{"compound": "Sc2Zr2SeS5", "space_group": "Pm", "method": "LDA", "remark": "doubtful: it includes the strain energy of another functional's geometry", "alloy formation enthalpy from the P-6c2 parent compounds ScZrSe3 and ScZrS3 [meV per atom]": 2.064}